First-principles data

| crystal | symmetry | theory | remark | computed electronic band gap [eV] |
|---|---|---|---|---|
| Ba2NdSbO6 | R-3 | hybrid DFT (HSE06) | 4f levels left out | 5.73 |
| CaGeO<sub>3</sub> perovskite | Pnma | hybrid DFT (HSE06) | - | 3.89 |
| In<sub>2</sub>GeSe | I-42d | HSE06+D3 | - | 0.61 |
| InAs<sub>3</sub>Se<sub>6</sub> | P2<sub>1</sub>/m | r2SCAN+rVV10 | - | 0.46 |